Computed values

Calculations on Ta₂AlC MAX phase (#194) (-3% biaxial strain in (112̄0), no Poisson relaxation) with LAK yield a DOS within ~0.2 eV of EF of 0.255 states/eV per atom.
Calculations on HfCoP (#189) with MACE-MPA-0 (machine-learned potential) yield a lowest optical phonon frequency at Γ (imaginary shown as negative) of 102.4 1/cm.
Calculations on alpha-MgCl₂ (#166) with HSE06+D3 yield a calculated band gap Eg of 7.1 eV. Experiment gives it a band gap of 9.2 eV.
With N12, we obtain for Na₂BaSrBi₂ (#115) a direction-averaged hole mass mh (harmonic mean) of 0.979 m0, a polycrystalline shear modulus in the Voigt-Reuss-Hill approximation of 9.29 GPa, a Hill-averaged Young's modulus of 24.19 GPa, a C11 of 32.86 GPa and a C12 of 15.44 GPa.
With SCAN, we obtain for Co2SnGe2 (P-3m1) a DOS within ~0.2 eV of EF of 0.486 states/eV per atom.
With DD-r2SCANH+SOC, we obtain for Rh4Sb3AsSe4 (R3) a calculated band gap Eg of 1.0 eV.
With PBEsol+DMFT, we obtain for BaNiO₃ (#186) ((0001) in-plane biaxial strain of +1%) a highest long-lived on-site d-electron moment in the paramagnetic (PM) phase of 0.000 μ_B and a largest instantaneous d-electron local moment of 1.180 μ_B.
With r²SCAN, we obtain for SrMgCu₂Si₂ (#164) an atomic volume of 18 A^3/atom.
Calculations on zinc-blende BeS ((110) in-plane biaxial strain of -0.75%) with r²SCAN yield an energy relative to the unstrained structure of 1.214 meV/atom and a mean in-plane normal stress in the tension-positive convention of -1.714 GPa.
With GGA-PBEsol, we obtain for SnHg₂TeSSe (#4) (at a pressure of 2 GPa) a calculated band gap Eg of 0.0 eV.
With DD-RSH-CAM, we obtain for Ba₃SrNb₂O₉ (#164) a calculated band gap Eg of 5.9 eV.
With PET-OMat-S (machine-learned potential), we obtain for Hf₂Cr₃Mn (#166) (uniaxially strained by +3.6% along [112̄0]) an energy relative to the unstrained structure of 9.665 meV/atom and a uniaxial stress (tension positive) of 6.038 GPa.
Calculations on LuAgSn (#186) with GGA-PBEsol yield a room-temperature resistivity of 23 micro-ohm cm.
With N12, we obtain for AuCuS (#63) a lowest optical phonon frequency at Γ (imaginary shown as negative) of 53.67 1/cm.
With r2SCAN+rVV10, we obtain for CoRh₃Se₈ (#166) a DOS within ~0.4 eV of EF of 0.649 states/eV per atom, a C11 of 103.7 GPa, a C12 of 63.38 GPa, a C13 of 29.07 GPa, a C33 of 70.15 GPa and a C44 of 0.24 GPa.
Calculations on HgPbF6 (R-3) with MGGAC yield a calculated lowest direct bandgap of 2.299 eV.
Calculations on Ba₃As₂P (#189) with GGA-PBEsol yield a calculated band gap Eg of 0.3 eV.
Calculations on Hf₃NbCN₃ (#107) with HSE06 (remark: doubtful: it includes the strain energy of another functional's geometry) yield a formation enthalpy of -1.5 eV atom⁻¹.
Calculations on AlGa₃P₂Sb₂ (#5) ((100) in-plane biaxial strain of -3%) with GGA-PBEsol yield an atomic volume of 23 A^3/atom.
Calculations on Hf₂WTiSi₄ (#25) with MACE-MPA-0 (machine-learned potential) (remark: doubtful: it relaxed to a cell whose proportions differ from the given one's by over 8%) yield a polycrystalline shear modulus in the Voigt-Reuss-Hill approximation of 48.20 GPa, a Hill-averaged Young's modulus of 129.0 GPa, a Poisson's ratio (Hill) of 0.339, a polycrystalline longitudinal sound velocity of 4.733 km s⁻¹, a transverse sound velocity vt of the polycrystalline aggregate of 2.339 km s⁻¹ and a Debye characteristic temperature from elastic data of 307.0 K.
Calculations on CsLiTeBr₅Cl (#1) with LAK (remark: doubtful: it includes the strain energy of another functional's geometry) yield a ΔH_mix relative to CsLiTeCl₆ (P312) and CsLiTeBr₆ (P312) of -1.736 meV/atom.
With r²SCAN, we obtain for Al4NAs2Sb (I-42m) (at 0.5 GPa) a static k value of 12.
With rev-vdW-DF2, we obtain for Zr₄NiPd (#123) (remark: doubtful: it includes the strain energy of another functional's geometry) a formation enthalpy of -0.4 eV atom⁻¹.
With B3LYP, we obtain for Ga₄AsPSb₂ (#82) (ε = +1.5% along [100], all other strain components zero) (remark: without LO-TO splitting) a highest optical phonon frequency at Γ of 314 1/cm.